Calculated properties

* orthorhombic TmCuS$_2$ (space group Pnma), at a temperature of 300 K: DFT (r2SCAN) lattice heat conductivity 2.1 W/mK, monoisotopic lattice thermal conductivity 2.1 W/mK, lattice thermal conductivity κ$_L$ for 100 nm grains 1.5 W/mK, lattice component of thermal diffusivity 1.1 mm²/s, volumetric heat capacity at constant volume 1.93 MJ/(m³ K), specific-heat-weighted anharmonic phonon linewidth in percent of frequency 4.5
* orthorhombic Cs$_3$Na$_2$SnP$_3$ (space group Cmce), at a temperature of 300 K: r2SCAN+rVV10 lattice thermal conductivity along the a axis 0.97 W/mK, κ$_{ph}$ ∥ b 1.1 W/mK, lattice part of the thermal conductivity along c 0.66 W/mK